DFT results

With DFT-HSE06, we obtain for a Si atom (bonded to 3 O at 1.60 to 1.62 Å and 1 Cl at 2.03 Å; bonded to the added Cl; 3.2 Å into the amorphous SiO2 from the interface) at a Si dangling bond (backed by three O) with added Cl (charge 0; 2.9 Å into the amorphous SiO2 from the interface) in a stack of SiO$_{2}$/Si(001) (remark: one small model of the interface) an intrinsic-atomic-orbital (IAO) charge of Si (ground state) of 1.67 e.
With DFT-HSE06, we obtain for a Si atom (bonded to 4 C at 1.84 to 1.92 Å; 1.8 Å from the defect's centre; 1.3 Å into the 4H-SiC from the interface at the C face (000-1) of 4H-SiC) at a C dangling bond (backed by three Si) (charge 0; spin moment 1 μB; 0.9 Å into the 4H-SiC from the interface at the C face (000-1) of 4H-SiC) in a stack of 4H-SiC with SiO$_{2}$ films on its polar faces (model 2) (remark: one small model of the interface) an intrinsic-atomic-orbital (IAO) charge of Si (ground state) of 1.05 e.